We ran r2SCAN+rVV10 on Cu5 La1 O1 P1 (space group I4/mmm) and found that its formation energy is -1.0 eV/atom.
We ran hybrid DFT (HSE06) on KAgS (space group Cmcm) and found that its formation energy is -0.8 eV/atom.
When Mn2 Na1 S1 Sb1 (space group P4mm) is calculated with DFT (r2SCAN), the formation energy is -0.7 eV/atom.
When K2 Pb2 Se3 (space group R3) is calculated with DFT (PBEsol), the formation energy is -0.8 eV/atom.
We ran r2SCAN+rVV10 on Os1 Ru1 Sb1 Y1 (space group P4/nmm) and found that its formation energy is -0.2 eV/atom.
We ran hybrid DFT (HSE06) on Be4 S5 Zn1 (space group P2_1) and found that its formation energy is -1.1 eV/atom.
When Ag1 Mg1 Na1 Te2 (space group Pmc2_1) is calculated with r2SCAN+rVV10, the formation energy is -0.7 eV/atom.
We ran r2SCAN+rVV10 on B2 O9 Si2 Zn2 (space group P-4) and found that its formation energy is -2.5 eV/atom.